When Hf2Rh5GaB2 (P4/mbm, #127) is calculated with r2SCAN, the color coordinate L* is 75, the CIE a* is 0.00, the CIE b* is 4 and the C* is 4. When Ti9ZnIn2 (P4/mmm, #123) is calculated with r2SCAN, the color coordinate L* is 79, the CIE a* is 3, the CIE b* is 7 and the C* is 7. When HfPdAg (Cmcm, #63) is calculated with r2SCAN, the color coordinate L* is 72, the CIE a* is -2, the CIE b* is 0.00 and the C* is 2. We ran r2SCAN on La4Rh7Sb6 (Im-3m) and found that its color coordinate L* is 72, its CIE a* is 7, its CIE b* is 1 and its C* is 7.